Q: What does rev-vdW-DF2 give for the reaction Ni(CH2CHCH2)(Cp)* → Ni(CH2CHCH2)* + (Cp)* on Al/Ni-terminated NiAl(110) precovered with 3.0 (Cp) per nm² (1.64 nm² cell) (remark: the barrier may be too high, as the path starts above the reactants' lowest state; DFT didn't follow the whole path)?
A: The Ni-C distance in the transition state (breaking bond) is 2.07 Å, the magnitude of the transition state's imaginary frequency (rigid slab) is 102 cm-1, the net Bader charge on the adsorbate in the transition state is -0.09 e and the zero-point correction to the forward barrier is -0.03 eV.